First-principles data

According to HSE06, SiGeS4 in I-4 (remark: doubtful) has a hole effective mass (harmonic mean over directions) of 1.220 m_e. At the HSE06 level, Cd3ZnS2Te2 in P3m1 shows a computed minimum direct band gap of 1.050 eV. According to PBEsol, Al5As3Se3 in Pmm2 (at 2 gigapascals) has an atomic volume of 23 A^3/atom. At the rev-vdW-DF2 level, CoNiGa2 in P4mm (remark: doubtful: it includes the strain energy of another functional's geometry) shows a total energy with respect to the P4/mmm configuration with 11% unlike-atom pairs of 3.628 meV/atom. At the r²SCAN level, Mn8Ge in I4/mmm (-1.6% equibiaxial strain in (001)) shows an atomic volume of 11 A^3/atom. According to r²SCAN+D3(BJ), LaFCl2 in R3m (+0.5% uniaxial strain along [1-100]) has an atomic volume of 24 A^3/atom. According to HSE06, Rb2FeF5 in P4/mmm (+3% strain applied along the [001] axis) has a net spin moment of 0.0 μ_B/atom. At the PBEsol+U level, Sr2UMnO6 in Fm-3m shows a largest atomic spin magnetic moment of 3.795 μ_B. According to PBEsol, Zr2NiPt in Pmc2_1 has a ΔEf of -0.8 eV/atom. According to LDA, Mn3Ta5 in P4/mmm has a density of states within about 0.2 eV of the Fermi energy of 0.389 states/eV per atom. According to r²SCAN, trirutile-type MgBi2O6 (-1% equibiaxial strain in (001)) has a threshold energy for strong absorption (10 per micrometer) of 2.210 eV, a reflectivity at 589 nm of 19.91 %, a n(589 nm) of 2.541, an extinction coefficient k at 589 nm of 0.391, a n(193 nm) of 1.819 and an extinction coefficient k at 193 nm of 0.690. At the HSE06 level, Mn6NiBi2 in P-62m ((10-10) plane strained biaxially by -3%, remaining dimensions unchanged) (remark: doubtful) shows a spin polarization around the Fermi energy of 14.67 %. According to LDA, In2AsP in P1 has a computed E_gap of 0.0 eV. At the PBEsol level, Mg3ZnV2O8 in R-3m (+2.4% uniaxial strain along [0001], other dimensions held) shows a largest atomic spin magnetic moment of 0.967 μ_B, an E(ε) − E(0) of 4.694 meV/atom and a stress along the uniaxial loading direction (positive for tension) of 6.439 GPa. At the HISS level, Ti5Ir in C2/m shows a computed E_gap of 0.0 eV. At the r²SCAN level, La3Ni2Sn7 in Cmmm (-2.4% uniaxial deformation along [010], cell otherwise fixed) shows a density of states within about 0.4 eV of the Fermi energy of 0.391 states/eV per atom and a stress along the uniaxial loading direction (positive for tension) of -3.583 GPa.